Computed values

| crystal | case | theory | remark | result |
|---|---|---|---|---|
| gaseous Ta(NEt2)3 | name: tris(diethylamido)tantalum | binary-encounter-Bethe (BEB) theory on Hartree-Fock orbitals with an ωB97M-V threshold | not checked against measurements; Hartree-Fock's electronic state may differ from DFT's | Maxwellian electron-impact ionization rate coefficient at Te = 2 eV 5.6e-15 m³/s; Maxwellian electron-impact ionization rate coefficient at Te = 3 eV 2.1e-14 m³/s; Maxwellian electron-impact ionization rate coefficient at Te = 5 eV 8.3e-14 m³/s; Maxwellian electron-impact ionization rate coefficient at Te = 10 eV 3.4e-13 m³/s |
| wurtzite-structure GaN with 50% of its cation sites occupied by Sc | (0001) film at +3% biaxial strain, one quasi-random Ga24Sc24N48 cell, uniform polarization reversal through the layered hexagonal structure | r²SCAN+rVV10 | not checked against measurements | energy barrier for polarization reversal 60.4 meV per formula unit; energy of the switched state referenced to the as-built state, dopants staying on the same sites 2.1 meV per formula unit |
| organosilicate glass (SiCOH) with CH3/Si = 1/3 (Si₃₀C₁₀O₅₅H₃₀ model) | one H2O molecule, at one cell's bottleneck, centred 0.85 Å from the nearest atom of the undisturbed glass, closest contact H to O 1.95 Å | r²SCAN on r²SCAN+rVV10 geometries | not checked against measurements; the glass is a bond-switching model; a lower path may be missing | permeation activation energy EP (maximum along the most favorable pathway through the glass, measured from the free gas) 0.18 eV; diffusion barrier (highest point on the lowest-barrier path through the glass, relative to the lowest-energy site) 0.53 eV |
| the reaction C2H6* → 2 CH3* on Co/Si-terminated CoSi2(110) | - | rev-vdW-DF2 | - | stretched C–C distance of the dissociating bond in the transition state 2.02 Å; ν‡ (magnitude of the imaginary frequency, fixed slab) 600 cm^-1; Q_ads^TS (Bader, net) -0.13 e; zero-point vibrational energy correction to the forward reaction barrier -0.07 eV |
| TiCl4 adsorbed on hydroxylated MgO(111), with 13.1 bridging OH per nm² | coverage 1.09 per nm², intact | RPBE-D3//r²SCAN+rVV10 | not checked against measurements; a bond of the surface opens | ΔE_ads (negative means binding) -1.98 eV |
| gas-phase reaction Al(CH3CH(CH3)O)(CH3)2 + cyclo[OSiH2OSiH2OSiH2] → Al(OSiH2OSiH2OSiH2OCH(CH3)2)(CH3)2 | second reactant: a molecular model of a siloxane ring of three Si; surface modeled: silica | PBE0-D3(BJ)//ωB97X-D3(BJ) | not checked against measurements | enthalpy change at 298 K from the separated reactants to the singlet activated complex of step 2 of 2 -87.6 kJ/mol |
| amorphous HfO₂ with 6.7 OH/nm² | benzotriazole adsorbed, 1.19 nm² cell, gas at 10 Pa | transition-state theory on rev-vdW-DF2//r²SCAN+rVV10 | not checked against measurements; one patch of a glass that a learned potential made | log₁₀ of the equilibrium fractional surface coverage of the undissociated molecule at 250 °C, reactions excluded -1.8 |
| amorphous In-Ga-Zn oxide (In:Ga:Zn = 1:2:1) | In atom (bonded to 5 O; to 4 O without the defect; 3.36 Å from the defect) at interstitial H (charge -1; as H on metal; nearest metals In at 1.8 Å, In at 2.6 Å, In at 3.2 Å, In at 3.4 Å and Ga at 3.4 Å) | HSE06 on r²SCAN geometries | such values missed their lab check, which had only other elements; a learned potential made the glass; usually not the lowest form at this charge | ¹¹⁵In NQCC (C_Q) -348 MHz |